When AlH(CH₃)₂(ads) → Al(CH₃)₂(ads) + H(ads) over Cp-precovered (3.0 per nm²) Al/Sc-terminated Al₃Sc(111) (slab area 2.03 × 10⁻¹⁴ cm² per cell) is calculated with harmonic transition-state theory on optB88-vdW//rev-vdW-DF2 (remark: the same calculation in rev-vdW-DF2 missed its lab check on clean surfaces' barriers; the surface itself rearranges; may include a further rebuilding of the surface), the log10 of the forward rate constant in s⁻¹ at 200 °C is 11.3, the log10 of the forward rate constant in s⁻¹ at 300 °C is 11.5, the log10 of the forward rate constant in s⁻¹ at 400 °C is 11.7, the log10 of the backward rate constant in site⁻¹ s⁻¹ at 300 °C and unit coverages is 10.4 and the log10 of the probability of reaction per impinging gas molecule at 300 °C, provided the layer does not block it is 0.0.